We ran r²SCAN on neutral V_La in La10Si8O3 (P6/mmm) (lattice site 6l, (x, y, z) = (0.21, 0.42, 0), lanthanum-rich environment) and found that its E_form is 2.0 eV.

We ran r²SCAN+rVV10 with HSE06 band edges on F on Te's site in trigonal Te (P3121) (in the growth that favours it most) and found that its E_f(q = +1, E_F = E_VBM) is 1.06 eV, its E_f(q = 0, E_F = E_VBM) is 1.19 eV and its E_f(q = -1, E_F = E_VBM) is 1.39 eV.

When a (101)-oriented MgBeTe2 surface (I-42d) (outermost layer half a layer of Te, subsurface Mg) is calculated with r²SCAN+rVV10, the average surface energy of the two slab faces is 0.69 J/m^2, the occupied surface-state energy referenced to the valence band top is 1.05 eV and the mean tensile surface stress averaged over in-plane directions is 0.4 N/m.

We ran r²SCAN on a (100)-oriented Ba2NbWN5 surface (Cmc2_1) (outermost layer Ba2NbWN5, subsurface Ba2NbWN5, from the bulk band edges) and found that its VBM depth below vacuum is 4.2 eV.

When As_i in As2Se3 (Pnma) is calculated with r²SCAN+rVV10 with HSE06 band edges (remark: further charges may be stable; The perfect crystal gains by a distortion that a defect or a carrier set off in another calculation, so it is probably unstable at 0 K, and these numbers are for the undistorted form), the (+3/+1) charge transition level above the VBM is 0.86 eV and the (+3/+1) charge transition level below the CBM is 0.41 eV.

We ran HSE on the (10-1) surface of C13H14Cl2N2Zn (P21/m) (ending in 2 H over 2 H (out of C3H4Cl), Cl, 2 C, C3H2Cl (out of C3H4Cl), ZnC2H2, C2H, H, 2 C and C2N2H4, from the bulk band edges) and found that its electron affinity (EA) is 2.8 eV.

When H_i in W2MoSe6 (P-6m2) is calculated with r²SCAN+rVV10 with HSE06 band edges, the luminescence band width at 300 K for capture of a hole by the defect with charge 0 is 0.23 eV.

We ran r²SCAN on a neutral Hf vacancy in Hf5CuPb3 (P63/mcm) (site 4d at 1/3 2/3 0, Hf-rich) and found that its unrelaxed E_form is 1.37 eV.

We ran r²SCAN+U on the (112) surface of CoCrO4 (Cmcm) (ending in O over O, O and CrO, from the bulk band edges) and found that its electron affinity (EA) is 5.8 eV.

We ran r²SCAN with HSE06 band edges on N_S in Li3BS3 (Pnma) (Wyckoff position 8d at (0.08, 0.59, 0.24)) and found that its N_unpaired (q = +1) is 0.00, its N_unpaired (q = 0) is 1 and its N_unpaired (q = -1) is 0.00.

We ran r²SCAN on a (10-10)-oriented Fe2P-type Pd2Si surface (outermost layer Pd, subsurface Si) and found that its direction-averaged surface stress (tensile positive) is 0.8 N/m.

When diffusion of interstitial silicon in La2O3 (P-3m1) (hexagonal, q=0) is calculated with r²SCAN, the migration barrier in the (0 0 1) plane is 0.98 eV and the activation barrier for 3D migration (upper bound) is 1.48 eV.

When Ti on Ga's site in beta-Ga2O3 (C2/m) (site 4i at 0.34 0 0.19, in the growth that favours it most) is calculated with r²SCAN with HSE06 band edges (remark: further charges may be stable), the E_form (E_F at midgap) is -0.97 eV.

We ran r²SCAN with HSE06 band edges on Cl_O in CaGa2O4 (P2_1/c) (4e (0.03, 0.53, 0.82)) and found that its N_unpaired (q = +1) is 0.00, its N_unpaired (q = 0) is 1 and its N_unpaired (q = -1) is 0.00.

We ran r²SCAN+rVV10 with HSE06 band edges on interstitial Se in cinnabar-type HgSe (P3221) and found that its ZPL of the conduction-band-to-defect transition (initial charge state +1) is 1.03 eV, its structural relaxation energy after a defect of charge +1 captures an electron is 0.26 eV, its mean phonon energy E_ph for capture of an electron by the +1 charge state is 18 meV, its S (Huang–Rhys, lower bound) for e⁻ capture at q = +1 is 14.3, its classical electron capture barrier for charge state +1 is 0.58 eV and its PL peak position for radiative electron capture by the +1 charge state is 0.77 eV.

We ran r²SCAN+U on BaMo(PO4)2 (P-1) and found that its net spin moment is 0.0 μB per atom.

We ran r²SCAN on a (110)-oriented Ga2S3 surface (Imm2) (outermost layer S, subsurface Ga) and found that its computed surface band gap is 1.95 eV.

When Rh_Al in alpha-Al2O3 (R-3c) is calculated with r²SCAN with HSE06 band edges (remark: further charges may be stable), the (+3/+2) charge transition level above the VBM is 0.23 eV, the (+3/+2) charge transition level below the CBM is 7.86 eV, the (+2/+1) charge transition level above the VBM is 0.85 eV, the (+2/+1) charge transition level below the CBM is 7.25 eV, the (+1/0) charge transition level above the VBM is 1.95 eV and the (+1/0) charge transition level below the CBM is 6.15 eV.

We ran HSE on a random solid solution of As2S2.25Se0.75 (P2_1/c) and found that its band gap to the lowest conduction state at the zone centre (Γ) is 2.53 eV and its E_c(k ≈ (0.23, 0.31, −0.28)) − E_VBM is 2.63 eV.

When a (112)-oriented CaAuZnSi2 surface (I-4m2) (outermost layer Si, subsurface CaAuZn) is calculated with r²SCAN, the surface energy σ is 1.0 J/m^2.

When a (101)-oriented LaCrS3 surface (Pnma) (outermost layer S, subsurface La) is calculated with r²SCAN, the surface energy σ is 0.8 J/m^2.

When B vacancy in NaPbB5O9 (P21/c) (site 4e at 0.41 0.56 0.13, in the growth that favours it most) is calculated with r²SCAN with HSE06 band edges, the E_form (E_F at midgap) is 3.08 eV.

When a (01-12)-oriented Ba3NiNb2O9 surface (P-3m1) (outermost layer half a layer of O, subsurface Ba, from the bulk band edges) is calculated with HSE, the electron affinity (EA) is 2.0 eV.

When BaAl4O7 (Pmn2_1) is calculated with r²SCAN with HSE06 band edges (remark: only lower bounds), the p-type doping limit above the VBM is 1.32 eV and the n-type pinning energy below the conduction band minimum is -0.03 eV.